Simulation summary

MgV2O4 (No. 141), bismuth at the vanadium position, 1 of 8 replaced; DFT-PBEsol (remark: doubtful); energy of substitution 4.66 eV